Simulation summary

## MgZn (#65)
DFT-r2SCAN results
wavelength (dip in reflectance): 520 nm
reflectance (dip in reflectance): 79 %

## RbBiBr4 (C2/c)
r²SCAN+rVV10 results
energy above hull: 40 meV/atom
cohesive energy: 2.76 eV/atom
density: 4.32 g/cm³
formation energy with spin-orbit coupling: -1.145 eV/atom

## Rb2NaTl3I6 (#12)
r²SCAN+rVV10 results
electrons per atom (filled shells, Rb 4p): 6.0
band centre from the valence band top (filled shells, Rb 4p): -9.95 eV
electrons per atom (filled shells, Tl 6s): 2.0
band centre from the valence band top (filled shells, Tl 6s): -3.80 eV
electrons per atom (filled shells, Tl 6p): 0.9
electrons per atom (filled shells, I 5p): 5.5

## TiCuZn (#189)
DFT-r2SCAN results
volume: 14.0 Å³ per atom

## Fe5O(PO4)3 (P-1)
r²SCAN+U results
calculated least direct gap: 0.99 eV

## Sc2IrCu (#123)
DFT-r2SCAN results
unscreened plasma energy of free electrons: 5.31 eV
least unscreened plasma energy over polarisations: 4.67 eV
lowest plasmon: 13.20 eV
plasmonic quality −ε1/ε2 at 633 nm: 0.09
sunlight absorbed by an opaque piece: 43 %
daylight through a 10 nm film: 38 %

## Gd2MnSbO7 (Imma)
r²SCAN+U results
electron density of states mass: 0.65 m_e
effective density of conduction states at 300 K: 1.3e+19 per cm³
distance to the next conduction band of its spin: 1.56 eV
distance to the conduction bottom of the other spin: 1.97 eV
hole mass: 2.1 m_e
hole density of states mass: 2.8 m_e

## C3H4N4O2 (#14)
r²SCAN+rVV10 results
calculated band gap: 4.88 eV

## Ca3RuIn3Sn2 (#189)
DFT-r2SCAN results
mean Bader basin volume (Ca): 14.7 Å³
mean Bader basin volume (Ru): 26.3 Å³
mean Bader basin volume (In): 26.4 Å³
mean Bader basin volume (Sn): 38.5 Å³

## PmRhH6 (#166)
DFT-r2SCAN results
electron density of states mass: 2.1 m_e
effective density of conduction states at 300 K: 7.6e+19 per cm³
distance to the next conduction band: 2.19 eV
hole mass: 0.34 m_e
hole density of states mass: 0.60 m_e
effective density of valence states at 300 K: 1.2e+19 per cm³

## LaGaC (C2/m)
DFT-r2SCAN results
elastic constant (C44): 52.0 GPa
elastic constant (C55): 57.6 GPa
elastic constant (C66): 49.2 GPa
elastic constant (C15): 31.0 GPa
elastic constant (C25): -9.8 GPa
elastic constant (C35): 3.7 GPa

## C7H16AgB11N4 (#2)
r²SCAN+rVV10 results
distance to the next valence band: 0.00 eV